According to r²SCAN, AlNbO3 (P-6m2) has a cell volume per atom of 10 Å³/atom.
According to r²SCAN, Cd7ZnSe8S8 (R3) has a cell volume per atom of 23 Å³/atom.
According to r²SCAN, Ag3PaO4 (C2/m) has a cell volume per atom of 15 Å³/atom.
At the r²SCAN level, Zr3Si4Se (Pmmn) shows a cell volume per atom of 18 Å³/atom.
At the r²SCAN level, K2Cu2ThS4 (C2/m) shows a cell volume per atom of 23 Å³/atom.
According to r²SCAN, Cs2Ir5O10 (P-1) has a cell volume per atom of 17 Å³/atom.
According to r²SCAN, TaCoSi (F-43m) has a cell volume per atom of 15 Å³/atom.
At the GGA-PBEsol level, Nb5In2Te2 (I4/mmm) shows a cell volume per atom of 21 Å³/atom.
According to r²SCAN, W4CoNi4Pt3 (Pmm2) has a cell volume per atom of 13 Å³/atom.
According to r2SCAN+rVV10, Ho2SeS2 (C2/c) has a cell volume per atom of 26 Å³/atom.
According to HSE06, chalcopyrite MgGeAs2 has a cell volume per atom of 25 Å³/atom.
According to r2SCAN+rVV10, HgCd2Te3 (Cmc21) has a cell volume per atom of 35 Å³/atom.
At the r²SCAN level, Ti8Nb3SbO26 (P1) shows a cell volume per atom of 11 Å³/atom.
According to r²SCAN, Nb2Ni8TlBi2 (I4/mmm) has a cell volume per atom of 17 Å³/atom.
At the r2SCAN+rVV10 level, SrCa2Pb4S7 (I4/mmm) shows a cell volume per atom of 26 Å³/atom.
According to r2SCAN+rVV10, La4PtGa3 (Pmm2) has a cell volume per atom of 27 Å³/atom.
According to r²SCAN, Ta3Au2C2 (R-3m) has a cell volume per atom of 14 Å³/atom.
According to r2SCAN+rVV10, Na4Ag2MnCl8 (Pmmm) has a cell volume per atom of 22 Å³/atom.
At the r2SCAN0 level, PbZn6Pd7F42 (R-3) shows a cell volume per atom of 12 Å³/atom.
At the r²SCAN level, Na3Ti6O14 (Pm) shows a cell volume per atom of 13 Å³/atom.
At the r²SCAN level, Pb4Ru4O13 (Pmma) shows a cell volume per atom of 13 Å³/atom.
At the HSE06+D3 level, BaTiSb2 (I-42d) shows a cell volume per atom of 33 Å³/atom.
At the r²SCAN level, Ti2Nb2InSnB6 (P3m1) shows a cell volume per atom of 12 Å³/atom.
According to r²SCAN, La2Pd6B (R-3m) has a cell volume per atom of 17 Å³/atom.
According to r²SCAN, Ba3SnGe3Se (Pnma) has a cell volume per atom of 33 Å³/atom.
According to r²SCAN, Ag4(SO4)Te (P213) has a cell volume per atom of 17 Å³/atom.
At the r²SCAN level, Ca4Ni3O10 (Pbca) shows a cell volume per atom of 11 Å³/atom.
At the r2SCAN+rVV10 level, AgBi3 (Imm2) shows a cell volume per atom of 29 Å³/atom.
According to r²SCAN, MgGa2N2 (P3m1) has a cell volume per atom of 13 Å³/atom.
According to GGA-PBEsol, CaHf8Zr12Nb6N27 (Fm-3m) has a cell volume per atom of 11 Å³/atom.
According to r2SCAN+rVV10, LiZn4AuSi4F30 (P1) has a cell volume per atom of 11 Å³/atom.
At the r²SCAN level, Pa3Zr2N5 (R-3m) shows a cell volume per atom of 14 Å³/atom.